| Crystal | Space group | Theory | Result |
|---|---|---|---|
| HfCoNiSi2 | I-4m2, No. 119 | DFT-PBEsol | net magnetic moment μ 0.05 μ_B/atom |
| InGaNSb | P3m1 | PET-OMAD-S (machine-learned potential) | G_VRH 17.83 GPa; Hill Young's modulus E_H 49.18 GPa; elastic stiffness coefficient c11 98.09 GPa; elastic stiffness coefficient c12 64.38 GPa; elastic stiffness coefficient c13 38.42 GPa; elastic stiffness coefficient c33 130.8 GPa |